First-principles data

C1 Sn4 in I41/amd by DFT-PBEsol -> ΔE_f 0.63 eV atom⁻¹
Hg2ZnSb2 in P3m1, -0.5% biaxial strain in the (0001) plane by LAK -> calculated energy gap 0.00 eV